Calculated properties

fluorinated α-Al2O3(0001), θ(F) = 15.3 nm⁻², ligand transfer F* + Al(CH3)3 → CH3* + AlF(CH3)2, which hands CH3 to a top Al atom (originally bonded to 3 O and 3 F; already with 1 CH3 in place of as many F), 1.37 nm² slab cell; rev-vdW-DF2//r2SCAN+rVV10 (remark: not checked against measurements); adsorption energy before reaction (negative if bound) -0.38 eV; reaction energy (from the separated reactants to the separated products, in the surface's lowest form found) 1.04 eV
sixfold-coordinated site on the α-AlF3 (01-12) surface, ligand transfer F* + HCOOH → HCOO* + HF, which hands HCOO to a top Al atom (originally bonded to 6 F), 1.92 nm² slab cell; RPBE//r2SCAN+rVV10 (remark: not checked against measurements); adsorption energy before reaction (negative if bound) -1.16 eV; reaction energy (from the separated reactants to the separated products) -0.48 eV
hydroxylated bixbyite In2O3(111), OH_br density = 3.4 nm⁻² (br = bridging), reaction O-InMe2* + O3 → O-InMe(CH2-OOOH)* (oxidant's insertion; following O-H* + InMe3 → O-InMe2* + CH4; the grafted In is bonded to one O and one OH of the surface), in-plane supercell area 1.78 nm²; RPBE//r2SCAN+rVV10 (remark: not checked against measurements); adsorption energy before reaction (negative if bound) 0.31 eV; reaction energy (from the separated reactants to the product) -1.41 eV; reaction energy (from the separated reactants to the product, at the best site found) -1.14 eV
SiO2(101) (α-cristobalite, 4.9 single silanols/nm²), reaction O-H* + SnMe(NMe2)3 → O-SnMe(NMe2)2* + HNMe2 (first ligand exchange), A_cell = 1.63 nm²; rev-vdW-DF2//r2SCAN+rVV10 (remark: not checked against measurements); adsorption energy before reaction (negative if bound) -1.33 eV; reaction energy (from the separated reactants to the separated products) -1.34 eV; reaction energy (from the separated reactants to the separated products, at the best site found) -1.39 eV; reaction energy (from the separated reactants to the adsorbed products, before desorption) -1.86 eV; desorption energy of the gaseous product 0.52 eV
SnO2(110) (rutile, P4_2/mnm, clean surface), etch step CF4(g) → CF3 (on 1 O) + F (on 1 Sn) (CF4 breaking its C-F bond), A_cell = 1.29 nm²; rev-vdW-DF2//r2SCAN+rVV10 (remark: not checked against measurements; sensitive to the slab's thickness); adsorption energy before reaction (negative if bound) -0.32 eV; reaction energy (from the separated reactants to the product) -1.70 eV
Si(110), with one H on each top Si atom, etch step (*Si)(*SiH)2Si• + CCl4(g) → (*Si)(*SiH)2SiCl + CCl3(g) (the dangling bond taking Cl from CCl4), 1.25 nm² cell; rev-vdW-DF2//r2SCAN+rVV10 (remark: not checked against measurements); adsorption energy before reaction (negative if bound) -0.36 eV; reaction energy (from the separated reactants to the separated products) -1.24 eV; reaction energy (from the separated reactants to the adsorbed products, before desorption) -1.54 eV; desorption energy of the gaseous product 0.30 eV
clean (100) surface of TiC, etch step CH3F(g) → CH3 (on 1 Ti) + F (on 1 Ti) (CH3F breaking its C-F bond), 1.21 nm² slab cell; RPBE//r2SCAN+rVV10 (remark: not checked against measurements); adsorption energy before reaction (negative if bound) 0.08 eV; reaction energy (from the separated reactants to the product) 0.96 eV; energy of the same dissociation (from the separated reactants to its lowest product found, which may be bonded otherwise than in the equation) -0.79 eV
Ge(100)-(2×1), with one H on each dimer atom, etch step (*Ge)2(*GeH)Ge(OH) + HF(g) → (*Ge)2GeF(OH) + *GeH2 (HF breaking the Ge-Ge dimer bond), 1.28 nm² cell; r2SCAN+rVV10 (remark: not checked against measurements); adsorption energy before reaction (negative if bound) -0.68 eV; reaction energy (from the separated reactants to the product) -0.66 eV
hydroxylated anatase TiO2(001), OH_t density = 4.7 nm⁻² (t = terminal), reaction O-H* + AlMe2(OiPr) → O-AlMe(OiPr)* + CH4 (first ligand exchange), in-plane supercell area 1.28 nm²; r2SCAN+rVV10 (remark: not checked against measurements); adsorption energy before reaction (negative if bound) -2.35 eV; reaction energy (from the separated reactants to the separated products) -3.06 eV; reaction energy (from the separated reactants to the separated products, at the best site found) -3.57 eV; reaction energy (from the separated reactants to the adsorbed products, before desorption) -3.24 eV; desorption energy of the gaseous product 0.17 eV
otherwise H-covered InN(0001), reaction SiH2(g) + NH2* → NH(SiH3)* (insertion in a surface bond) at a surface In atom, H on three top atoms in four, a neighbouring In bears H, 1.30 nm² cell; RPBE//r2SCAN+rVV10 (remark: not checked against measurements; a structure isn't fully relaxed; the surface rearranged as it relaxed); adsorption energy before reaction (negative if bound) -3.08 eV; reaction energy (from the separated reactants to the product) -2.35 eV
otherwise unpassivated AlSb(110) surface, reaction PH3(g) + CH3* → PH2* + CH4(g) (exchange with a surface group; the molecule's H atom bonds to the surface group's C atom, and the rest of the molecule stays on the surface) at a surface Al atom, neighbouring Sb capped by H, 1.61 nm² simulation cell; HSE06-D3(BJ)//r2SCAN+rVV10 (remark: not checked against measurements); adsorption energy before reaction (negative if bound) -1.25 eV; reaction energy (from the separated reactants to the separated products) -0.45 eV; reaction energy (from the separated reactants to the adsorbed products, before desorption) -0.75 eV; desorption energy of the gaseous product 0.30 eV
amorphous Si3N4 with 4.3 NH2 and 4.3 NH per nm², etch step (*N)3SiF + HF(g) → (*N)2SiF2 + *NH (HF breaking the Si-N back bond, with a neighbouring group of the surface as the proton's relay), at the Si that starts bonded to F at 1.60, N at 1.73, N at 1.76 and N at 1.78 Å, whose 1.78 Å bond breaks, 1.16 nm² cell; HSE06-D3(BJ)//r2SCAN+rVV10 (remark: not checked against measurements; one patch of a glass that a learned potential made; one site of one small amorphous model; the surface is metastable, as it has a lower form); adsorption energy before reaction (negative if bound) -0.78 eV
a-InGaZnO4 surface with an areal OH density of 6.9 × 10¹⁴ cm⁻², reaction OH* + H2O2 → OOH* + H2O (surface group's replacement), A_cell = 1.16 nm²; HSE06-D3(BJ)//r2SCAN+rVV10 (remark: not checked against measurements; one patch of a glass that a learned potential made); adsorption energy before reaction (negative if bound) -1.10 eV; reaction energy (from the separated reactants to the separated products) 0.03 eV; reaction energy (from the separated reactants to the separated products, at the best site found) -0.10 eV; reaction energy (from the separated reactants to the adsorbed products, before desorption) -0.70 eV; desorption energy of the gaseous product 0.74 eV
otherwise H-covered 2×1 surface of 3C-SiC(001), reaction C2H2(g) → C2H2* (addition to dangling bonds; one C atom bonds to the bare site) at a bare Si atom, neighbouring Si capped by H, 1.52 nm² simulation cell; r2SCAN+rVV10 (remark: not checked against measurements); adsorption energy before reaction (negative if bound) -0.17 eV; reaction energy (from the separated reactants to the product) -1.13 eV
unmodified (10-10) surface of B4-type (wurtzite) ZnO, ligand transfer O* + POCl3 → O-POCl2* + Cl*, which hands Cl to a top Zn atom (originally bonded to 3 O), 1.34 nm² slab cell; RPBE//r2SCAN+rVV10 (remark: not checked against measurements); adsorption energy before reaction (negative if bound) -0.06 eV; reaction energy (from the separated reactants to the product) -2.02 eV
clean (110) surface of GaP, etch step *PH + HCl(g) → Cl (on 1 Ga) + *PH-H (HCl splitting its H-Cl bond; once the site has reacted with 1 HCl), 1.25 nm² slab cell; rev-vdW-DF2//r2SCAN+rVV10 (remark: not checked against measurements); adsorption energy before reaction (negative if bound) -0.75 eV; reaction energy (from the separated reactants to the product) -0.45 eV
H-terminated diamond(100)-(2×1), one H per dimer atom, etch step (*C)2(*CH)CH + HCl(g) → (*C)2CHCl + *CH2 (HCl breaking the C-C dimer bond), A_cell = 1.01 nm²; RPBE//r2SCAN+rVV10 (remark: not checked against measurements); adsorption energy before reaction (negative if bound) 0.07 eV; reaction energy (from the separated reactants to the product) 2.22 eV
monoclinic ZrO2(-111) hydroxylated with 2.3 terminal and 2.3 bridging OH plus 2.3 H2O per nm², etch step HBr(g) → Br (on 1 Zr) + H (on 1 O) (HBr splitting its H-Br bond, starting over Zr and O), A_cell = 1.33 nm²; r2SCAN+rVV10 (remark: not checked against measurements); adsorption energy before reaction (negative if bound) -0.43 eV; reaction energy (from the separated reactants to the product) -1.66 eV; energy of the same dissociation (from the separated reactants to its lowest product found, which may be bonded otherwise than in the equation) -1.71 eV
2×1-reconstructed Si0.5Ge0.5(100) surface, one F per dimer atom, etch step (*Ge)GeF3 + HF(g) → *GeH + GeF4(g) (HF breaking the last Ge-Ge back bond; once the site has reacted with 2 F2), 1.22 nm² slab cell; rev-vdW-DF2//r2SCAN+rVV10 (remark: not checked against measurements; one random arrangement of the alloy); adsorption energy before reaction (negative if bound) -0.39 eV; reaction energy (from the separated reactants to the separated products) 0.44 eV; reaction energy (from the separated reactants to the adsorbed products, before desorption) 0.09 eV; desorption energy of the gaseous product 0.35 eV
bare GaAs(110), etch step COF2(g) → COF (on 1 As) + F (on 1 Ga) (COF2 breaking its C-F bond), 1.35 nm² cell; HSE06-D3(BJ)//r2SCAN+rVV10 (remark: not checked against measurements); adsorption energy before reaction (negative if bound) -0.44 eV; reaction energy (from the separated reactants to the product) -0.81 eV
monoclinic HfO2(-111), hydroxylated with 2.3 nm⁻² terminal OH, 2.3 nm⁻² bridging OH and 2.3 nm⁻² H2O, reaction O-H* + InMe3 → O-InMe2* + CH4 (first ligand exchange), in-plane supercell area 1.31 nm²; r2SCAN+rVV10 (remark: not checked against measurements; other bonds change too); adsorption energy before reaction (negative if bound) -1.12 eV
bare Ni(111), reaction H2 → H* + H* (dissociative adsorption), 0.83 nm² cell; rev-vdW-DF2//r2SCAN+rVV10 (remark: not checked against measurements); adsorption energy before reaction (negative if bound) -0.24 eV; reaction energy (from the separated reactants to the product) -1.06 eV
InF3(01-12), ligand transfer F* + SiCl4 → Cl* + SiFCl3, which hands Cl to a top In atom (originally bonded to 6 F; already with 2 Cl in place of as many F), 1.17 nm² cell; rev-vdW-DF2//r2SCAN+rVV10 (remark: not checked against measurements); adsorption energy before reaction (negative if bound) -0.32 eV
GaN(10-10), with one NH2 on each top Ga and one H on each top N, reaction N-H* + SiH3(NiPr2) → N-SiH3* + HNiPr2 (first ligand exchange), 0.99 nm² cell; r2SCAN+rVV10 (remark: not checked against measurements); adsorption energy before reaction (negative if bound) -0.63 eV; reaction energy (from the separated reactants to the separated products) -0.19 eV; reaction energy (from the separated reactants to the separated products, at the best site found) -0.36 eV; reaction energy (from the separated reactants to the adsorbed products, before desorption) -0.47 eV; desorption energy of the gaseous product 0.28 eV